[r2SCAN+U] NbVO4 (P21/c): bulk elastic modulus = 194 GPa